Calculated properties

Al3N4Y (space group Cm), interstitial B, an ordered alloy by DD-RSH-CAM => shortest B–N separation, defect charge +2 1.56 Å